Computed values

* InSbO4 [P2/c]: HSE06 calculated least direct gap 3.02 eV, calculated band gap with spin-orbit coupling 2.95 eV
* K9Al3H4F14 [P2_1/c]: HSE06 calculated least direct gap 5.11 eV
* H8Si9C4O15F6 [P1]: HSE06 calculated least direct gap 5.56 eV
* As2Te3 [P2_1/c]: r2SCAN+rVV10 calculated least direct gap 0.95 eV [experimental value: band gap = 1.0 eV]